Calculated properties

- ordered WS1.5Se0.5 [Cm], 2D sheet, number of layers: 1: PBE+D3(BJ) mean nearest-neighbor separation 2.429 angstrom, thickness between the outermost atoms 3.312 angstrom, unit cell dimension a 3.189 angstrom, lattice parameter b 5.517 angstrom